Calculated properties

GaScO<sub>3</sub> (space group P6<sub>3</sub>cm) | DFT-r2SCAN | maximum phonon frequency: 734 1/cm | maximum ω<sub>LO</sub>(Γ): 734 1/cm | ⟨ω<sub>ph</sub>⟩: 381 1/cm | Debye temperature Θ<sub>D</sub> based on the mean phonon frequency ⟨ω⟩: 731 K | largest phonon band gap: 0 1/cm | ZPE: 70.9 meV per atom
UO2(O2)·4H2O (space group C2/c) | r2SCAN+rVV10 | 1D u<sub>rms</sub>(U) at 298 K: 0.109 Å | 1D u<sub>rms</sub>(O) at 298 K: 0.147 Å | 1D u<sub>rms</sub>(H) at 298 K: 0.190 Å
orthorhombic BaZnTe₂O₇ (space group Ama2, No. 40) | DFT-r2SCAN | highest polar longitudinal optical phonon frequency: 797 1/cm
CrBa<sub>2</sub>SbO<sub>6</sub> (space group Fm-3m) | r2SCAN+U | 1D u<sub>rms</sub>(Ba) at 298 K: 0.066 Å | 1D u<sub>rms</sub>(Cr) at 298 K: 0.056 Å | 1D u<sub>rms</sub>(Sb) at 298 K: 0.047 Å | 1D u<sub>rms</sub>(O) at 298 K: 0.078 Å
InMg<sub>2</sub>AgS<sub>4</sub> (space group I-42m) | DFT-r2SCAN | maximum phonon frequency: 391 1/cm | maximum ω<sub>LO</sub>(Γ): 391 1/cm | ⟨ω<sub>ph</sub>⟩: 210 1/cm | Debye temperature Θ<sub>D</sub> based on the mean phonon frequency ⟨ω⟩: 403 K | largest phonon band gap: 19 1/cm | ZPE: 39.1 meV per atom
Sn<sub>2</sub>Zn<sub>2</sub>As<sub>3</sub>P (space group C2) | r2SCAN and r2SCAN+rVV10 | ε<sub>∞</sub>: 12.6 | ε<sub>0</sub> − ε<sub>∞</sub>: 2.15 | RI: 3.55 | birefringence Δn: 0.071 | sub-bandgap reflectance: 0.315 | clamped-ion polarisability: 36.9 Å³ per formula unit
SrCu2(TeO3)2Cl2 (space group P21), at 300 K | DFT-r2SCAN | force from third-order IFCs as % of that from second-order IFCs at classical thermal displacements: 18 | percentage of the inverse lifetime of heat-carrying phonons due to four-phonon collisions: 9 | percentage contribution of tunneling to thermal conductivity: 18
Na3Sr3GaP4 (space group P63mc) | r2SCAN+rVV10 and r2SCAN | highest thickness-shear piezoelectric coupling K²: 1.2 % | largest effective e<sub>31</sub> of a substrate-clamped film: 0.29 C m⁻² | maximum thin-film energy harvesting figure of merit: 0.6 GPa